Simulation summary

[DFT (PBE)] Cs₂O (space group R3̄m, No. 166): lowest q = 0 optical phonon frequency ν_opt (minus sign if imaginary) = 46.84 cm^-1
[hybrid DFT (HSE06)] cubic SrMnO₃ (remark: not the ground state): net magnetization = 0.6 μ_B/atom